DFT results

crystal; symmetry; case; functional; E_f [eV/atom]
C6 Fe1 Mn1 N6; No. 225; -; r2SCAN; 0.21
B2 Ir1 Os2 Pa1; No. 65; -; PBEsol; -0.53
B1 Ge2 Ti3 V3; No. 189; -; r2SCAN; -0.62
Fe1 Li1 Ni2 O4; No. 139; -; r2SCAN+U; -1.58
HoNbRu4Ge2; I41/amd; no spin; PBE; -0.42
Ba1 Fe1 O6 Te1; No. 15; -; r2SCAN+U; -1.82
Ag1 As2 O6; No. 151; -; r2SCAN; -1.05
Al1 Lu1 Pd2; No. 225; -; r2SCAN; -0.92
Cr1 Fe1 Mn6 Ti4; No. 166; -; r2SCAN; -0.10
Ca5MgPb3; P63/mcm; -; r2SCAN; -0.59
Cr5 Ir2 Si1; No. 25; -; PBE; -0.16
As1 Cu1 Mg1; No. 146; -; r2SCAN; -0.34
Eu1 O3 Y1; No. 156; -; r2SCAN; -3.46
Na5 Nb1 O8 Sm2; No. 10; -; HSE06; -2.49
Ba2Mn3As3F; P4/mmm; -; r2SCAN+rVV10; -1.54
Ag2 Cl5 Cs2 K1; No. 71; -; HSE06; -1.50
CsFeSnSe3; Fmmm; -; r2SCAN+rVV10; -0.76
Na2 Te3 Tl3; No. 121; -; r2SCAN; -0.57
F1 Ni2 O4 P1; No. 141; -; r2SCAN+U; -2.07
KPdS2; P2/m; -; r2SCAN+rVV10; -0.81
Be3 Eu2 P2 Si1; No. 156; -; r2SCAN; -0.69
N2 O2 Sr1 Th2; No. 166; -; r2SCAN+rVV10; -2.69
Bi1 Li1 Mn1; No. 129; -; PBE; -0.12
Hf1 Ir6 Sc1; No. 123; -; r2SCAN; -0.74
Co1 H6 Na1 Rb3; No. 166; -; r2SCAN; -0.20
LaRhPtAl; Cmcm; -; r2SCAN; -1.12
Ca1 Te2 U1; No. 123; -; PBE; -0.84
H1 Re2; No. 164; -; PBE; 0.02
CsCaBr2Cl; Cmcm; -; PBE; -2.09
Ba2 Co1 O4; No. 63; -; r2SCAN; -2.21
C2 La2 N4 O1; No. 6; -; r2SCAN+rVV10; -1.44
Ir2 Mg1 Sn2; No. 164; -; r2SCAN; -0.35